Simulation summary

| crystal | system | method | remark | result |
|---|---|---|---|---|
| peroxide defect formed by hole self-trapping (charge state +2) in a-InGaZnO4 (cooling rate 3 K/ps) | on atoms within a few Å of an O site at the top of the valence band, originally bonded to Zn at 1.89 Å, Zn at 1.94 Å, Zn at 1.99 Å, Zn at 2.10 Å, Fermi level at the conduction band minimum, against the perfect film | hybrid DFT (HSE06) | a learned potential made the glass; not checked against measurements, and a related check on crystals missed; one site in one model | formation energy in charge state +2 2.89 eV |
| NH2 adsorbed on Rh(111) precovered with 6.0 Cl per nm² | 1.01 nm² cell | rev-vdW-DF2 | this method missed its lab check on clean surfaces | energy of formation from NH3(g) and H2(g) -0.23 eV; weakening of adsorption relative to the clean surface (positive if weaker) 0.25 eV |
| interstitial O in amorphous Ga-Zn-O with an Ga/Zn atomic ratio of 1/5 | at a site where it rests at charge 0 as a peroxide ion, with O bonded to Zn at 2.01 Å, Zn at 2.05 Å, Zn at 2.08 Å, and O bonded to Zn at 2.00 Å, Zn at 2.14 Å, Fermi level at the conduction band minimum, against ½O2 | hybrid DFT (HSE06) | a learned potential made the glass; not checked against measurements, and a related check on crystals missed; one site in one model | formation energy in charge state 0 0.69 eV |
| interstitial H near the a-HfO2/a-In3GaZn2O8 interface | 0.8 Å inside a-In3GaZn2O8 from interface 2, coordinated by 1 O (q = +1) or 1 In (q = -1), EF = EV of a-In3GaZn2O8, H2 molecule reference | HISS | one site in one model; not checked against measurements | defect formation energy in charge state +1 -3.49 eV; defect formation energy in charge state -1 4.73 eV |
| Ir(MeCp) adsorbed on Ir(111) | - | optB88-vdW//rev-vdW-DF2 | the same calculation in rev-vdW-DF2 missed its lab check | energy of formation from Ir(s), CH4(g) and H2(g) 5.20 eV |
| N on O's site in amorphous In-Zn oxide (In:Zn = 1:3) | at an O site originally bonded to Zn at 1.92 Å, Zn at 2.15 Å, In at 2.17 Å, In at 2.43 Å, Fermi level at the conduction band minimum, against ½N2 and ½O2 | DD-PBE0 | a learned potential made the glass; not checked against measurements, and a related check on crystals missed; a single hole may be bound too weakly; one site in one model; includes a lasting rearrangement of the glass | formation energy in charge state 0 4.89 eV |
| Ta(CH3NCH2) adsorbed on the N-terminated (10-11) surface of ε-TaN | - | rev-vdW-DF2 | this method missed its lab check | ΔE_form (ref. Ta(s), CH4(g), NH3(g), H2(g)) 1.14 eV |
| (N2)_i in a-InZnO (In:Zn = 1:5) | at a site beside a void where it rests at charge 0 as an N2 molecule, with N bonded to Zn at 2.33 Å, Zn at 2.47 Å, and N bonded to Zn at 2.40 Å, Zn at 2.45 Å, Fermi level at the conduction band minimum, against N2 gas | hybrid DFT (HSE06) | a learned potential made the glass; not checked against measurements; without dispersion; one site in one model | formation energy in charge state 0 2.59 eV |
| Al(CH2CHCH2)(C2H5) adsorbed on Al/Co-terminated CoAl(110) | - | optB88-vdW//rev-vdW-DF2 | the same calculation in rev-vdW-DF2 missed its lab check | energy of formation from Al(s), CH4(g) and H2(g) 1.99 eV |
| interstitial F in a non-crystalline In-Ga-Zn mixed oxide (In:Ga:Zn = 1:3:6 by moles of metal) | site where it relaxes to a fluoride ion in charge state -1, F coordinated to two In atoms at 2.13 and 2.21 Å, EF at the CBM, relative to ½F2 | HISS | a learned potential made the glass; not checked against measurements; one site in one model | formation energy in charge state -1 -4.91 eV |
| CH3C(C)CH3(ads) on W(110) | - | r2SCAN+rVV10//rev-vdW-DF2 | the same calculation in rev-vdW-DF2 missed its lab check | energy of formation from CH4(g) and H2(g) 2.26 eV |
| N_O defect in a-Ga-Zn-O (Ga/Zn = 1/1) | O position with first-shell Ga at 1.84, 1.89 Å and Zn at 1.91 Å in the undefected host, EF at the CB minimum, (1/2)N2 and (1/2)O2 as energy references | HSE06 (relaxed in HSE06) | a learned potential made the glass; not checked against measurements, and a related check on crystals missed; one site in one model | formation energy in charge state +1 5.82 eV; formation energy in charge state 0 4.28 eV; formation energy in charge state -1 3.13 eV |
| interstitial O in amorphous In-Ga-Zn oxide (In:Ga:Zn = 1:1:4) | at a site where it rests at charge 0 as a peroxide ion, with O bonded to Zn at 2.03 Å, Zn at 2.10 Å, Zn at 2.11 Å, and O bonded to Zn at 1.96 Å, In at 2.26 Å, Fermi level at the conduction band minimum, against ½O2 | DD-PBE0 | a learned potential made the glass; not checked against measurements, and a related check on crystals missed; a single hole may be bound too weakly; one site in one model | formation energy in charge state -1 -0.02 eV |
| Ti(NH2)Cl adsorbed on N/Ti-terminated TiN(100) | - | r2SCAN+rVV10//rev-vdW-DF2 | the same calculation in rev-vdW-DF2 missed its lab check | ΔE_form (ref. Ti(s), HCl(g), NH3(g), H2(g)) -3.20 eV |
| N on O's site in amorphous In-Ga-Zn oxide (In:Ga:Zn = 2:1:3) | at an O site originally bonded to Zn at 1.89 Å, In at 2.05 Å, In at 2.12 Å, Fermi level at the conduction band minimum, against ½N2 and ½O2 | HSE06 (relaxed in HSE06) | a learned potential made the glass; not checked against measurements, and a related check on crystals missed; one site in one model | formation energy in charge state +1 5.05 eV; formation energy in charge state 0 4.62 eV; formation energy in charge state -1 4.63 eV |
| single N-for-O substitution in an amorphous oxide with cation composition In:Ga:Zn = 3:2:1 | O position with first-shell Ga at 1.85, 1.88 Å and In at 2.20 Å in the undefected host, EF at the CB minimum, (1/2)N2 and (1/2)O2 as energy references | hybrid DFT (HSE06) | a learned potential made the glass; not checked against measurements, and a related check on crystals missed; a single hole may be bound too weakly; one site in one model | formation energy in charge state 0 4.54 eV |
| interstitial O in amorphous In-Zn oxide (In:Zn = 5:1) | at a site where it rests at charge 0 as a peroxide ion, with O bonded to In at 2.19 Å, In at 2.20 Å, In at 2.64 Å, and O bonded to In at 2.13 Å, In at 2.29 Å, Fermi level at the conduction band minimum, against ½O2 | DFT (r2SCAN) | a learned potential made the glass; not checked against measurements, and a related check on crystals missed; one site in one model; includes a lasting rearrangement of the glass | formation energy in charge state 0 0.55 eV |
| adsorbed Ti(CH3)Cl2 on the Si termination of C49-TiSi2(021) (indexed with a < c < b) | - | r2SCAN+rVV10//rev-vdW-DF2 | the same calculation in rev-vdW-DF2 missed its lab check; the surface itself rearranges | ΔE_form (ref. Ti(s), CH4(g), HCl(g), H2(g)) -3.64 eV |
| adsorbed SiN(CH3)2 on the Mo–Si-terminated t-MoSi2(110) surface (t = tetragonal) | - | rev-vdW-DF2 | this method missed its lab check | formation energy (gas-phase reference states: CH4, NH3, SiH4, H2) 0.50 eV |
| SiHI2 adsorbate on the Si termination of TiSi(210) (axis convention b < c < a) | - | RPBE//rev-vdW-DF2 | the same calculation in rev-vdW-DF2 missed its lab check; a bond is so stretched that an adsorbate may be little more than its pieces; some starts fell apart, so it may be short-lived | E_form (ref. HI(g), SiH4(g), H2(g)) -2.05 eV |
| interstitial F in amorphous Ga-Zn oxide (Ga:Zn = 5:1) | at a site where it rests at charge -1 as a fluoride ion, with F bonded to Ga at 1.94 Å, Ga at 2.02 Å, Fermi level at the conduction band minimum, against ½F2 | HSE06 (relaxed in HSE06) | a learned potential made the glass; not checked against measurements; one site in one model | formation energy in charge state -1 -3.70 eV |
| SiCl3(ads) on Co(0001) | - | r2SCAN+rVV10//rev-vdW-DF2 | the same calculation in rev-vdW-DF2 missed its lab check | E_form (ref. HCl(g), SiH4(g), H2(g)) -4.03 eV |
| CH3N(CH2)NH2(ads) on Ni(111) | - | r2SCAN+rVV10//rev-vdW-DF2 | the same calculation in rev-vdW-DF2 missed its lab check | E_form (ref. CH4(g), NH3(g), H2(g)) 2.54 eV |
| atomic O adsorbed on Ru(0001) precovered with 1.3 (Cp) per nm² | 1.59 nm² cell | r2SCAN+rVV10//rev-vdW-DF2 | the same calculation in rev-vdW-DF2 missed its lab check on clean surfaces | energy of formation from H2O(g) and H2(g) -0.67 eV |
| BF(ads) on Pt(111) | - | RPBE//rev-vdW-DF2 | the same calculation in rev-vdW-DF2 missed its lab check | E_form (ref. BH3(g), HF(g), H2(g)) -3.06 eV |
| F on O's site in amorphous In-Ga-Zn oxide (In:Ga:Zn = 1:2:1) | at an O site originally bonded to Ga at 1.95 Å, Ga at 1.98 Å, Zn at 2.03 Å, In at 2.16 Å, Fermi level at the conduction band minimum, against ½F2 and ½O2 | DD-PBE0 | a learned potential made the glass; not checked against measurements; one site in one model; the ion has left its site, so it's more like an interstitial near a neutral vacancy | formation energy in charge state -1 0.25 eV |
| interstitial H near the interface of amorphous Al2O3 on amorphous InGa3Zn2O8 | 4.1 Å into the amorphous Al2O3 from interface 2, bonded to 1 O at charge +1, bonded to 2 Al at charge -1, Fermi level at the VBM of amorphous InGa3Zn2O8, against H2 molecules | HISS | one site in one model; not checked against measurements | defect formation energy in charge state +1 -3.63 eV |
| silicon vacancy close to the Si(001)/Si3N4 interface | at a depth of 2.5 Å in the Si from interface 2, site bound to 4 Si, Fermi energy at the Si valence band edge, Si as reference state | hybrid DFT (HSE06) | one site in one model; includes a wider rearrangement of the stack; not checked against measurements | defect formation energy in charge state 0 1.36 eV |
| cyclo[C(CCH3)CCHCHCH] adsorbate on the Si-terminated (111) surface of CoSi2 | - | r2SCAN+rVV10//rev-vdW-DF2 | the same calculation in rev-vdW-DF2 missed its lab check | energy of formation from CH4(g) and H2(g) 8.55 eV |
| interstitial H near the SiO2/Si(110) interface | 5.2 Å into the amorphous SiO2 from interface 2, bonded to 1 O at charge +1, bonded to 1 Si at charge -1, Fermi level at the VBM of Si, against H2 molecules | hybrid DFT (HSE06) | one site in one model; not checked against measurements | defect formation energy in charge state +1 0.74 eV; defect formation energy in charge state -1 3.04 eV |
| near-interfacial V_O in an amorphous HfO2/InGaZn4O7 bilayer, both layers amorphous | site in the amorphous HfO2 film, 1.8 Å off interface 1, CN = 3 (Hf), electron chemical potential at the a-InGaZn4O7 VBM, with respect to O2 molecules | hybrid DFT (HSE06) | one site in one model; the defect moves or rebonds away from this site; a lower structure may be missing; not checked against measurements | defect formation energy in charge state +2 -2.98 eV |
| an O vacancy near the interface of HfO2 on Si(001) | 3.8 Å into the amorphous HfO2 from interface 1, the upper (001) face of Si against HfO2, at a site bonded to 4 Hf, Fermi level at the VBM of Si, against O2 molecules | DFT (r2SCAN) | one site in one model; not converged with the cell's size; a lower structure may be missing; not checked against measurements | defect formation energy in charge state +2 2.95 eV |